Calculated properties

alpha-BaSn(PO4)2, (001) surface, terminated by a half-occupied layer of Ba over O, from the bulk band edges | HSE | IP: 5.23 eV
tetragonal Heusler Rh2FeSn, (001) surface, terminated by a half-occupied layer of FeSn over 2 Rh | r²SCAN | work function Φ: 4.28 eV
SrYAgSe3 (Cmcm), (010) surface, terminated by Sr over 2 Se, from the bulk band edges | r²SCAN+rVV10 | electron affinity (EA): 1.67 eV
Cu4SnP10 (R3m), Se on P's site, site 9b at 0.16 0.84 0.83, in the growth that favours it most | r²SCAN with HSE06 band edges | formation energy with the Fermi level at midgap: 0.77 eV